Simulation summary

H-terminated Ge(100)-(2×1) with one H per dimer atom, reaction Ge-H* + Ti(OiPr)4 → Ge-Ti(OiPr)3* + iPrOH (ligand exchange on a hydrogen-ended surface), 1.28 nm² cell / rev-vdW-DF2//r²SCAN+rVV10 (remark: not checked against measurements; crowded by its periodic images; the saddle may be that of another motion) / E_a from the adsorbed state 0.71 eV / transition-state energy relative to the separated reactants -0.03 eV / E_b,rev referenced to the adsorbed products 0.31 eV
Si(111) with a single hydrogen atom chemisorbed on each first-layer silicon atom, etch step (*Si)3SiBr + HCl(g) → (*Si)2SiBrCl + *SiH (HCl breaking the Si-Si back bond), 1.15 nm² cell / rev-vdW-DF2//r²SCAN+rVV10 (remark: r2SCAN+rVV10 missed its lab check on barriers; a higher saddle may lie on the way; a lower path may exist; other bonds change too) / E_a (from the adsorbed state) 1.95 eV / transition-state energy relative to the separated reactants 1.76 eV / reverse activation barrier measured from an intermediate state 1.64 eV
a-SiO2 with 1.4 free OH/nm², ligand transfer O* + GeF4 → O-GeF3* + F*, which hands F to a top Si atom (originally bonded to 4 O), 1.45 nm² cell / HSE06-D3(BJ)//r²SCAN+rVV10 (remark: not checked against measurements; a higher saddle may lie on the way; one patch of a glass that a learned potential made; the saddle covers only a later part of the step; the site is in a strained three-membered ring; the surface is metastable, as it has a lower form) / E_a from the adsorbed state 0.55 eV / transition-state energy relative to the separated reactants 0.05 eV / overall barrier (largest rise from any state to a later one) 0.55 eV
amorphous Si3N4 with 4.3 NH2 and 4.3 NH per nm², etch step (*N)2(*NH)Si(OH) + H2O(g) → (*N)2Si(OH)2···*NH2 (H2O adding across the Si-N back bond (to *NH)), at the Si that starts bonded to O at 1.64, N at 1.71, N at 1.79 and N at 1.86 Å, 1.16 nm² cell / RPBE//r²SCAN+rVV10 (remark: r2SCAN+rVV10 missed its lab check on barriers; its edge-sharing tetrahedra may be unusually reactive; one patch of a glass that a learned potential made; one site of one small amorphous model; other bonds change too; the surface is metastable, as it has a lower form) / E_a (from the adsorbed state) 2.06 eV / transition-state energy relative to the separated reactants 1.83 eV / activation energy of the reverse reaction 2.45 eV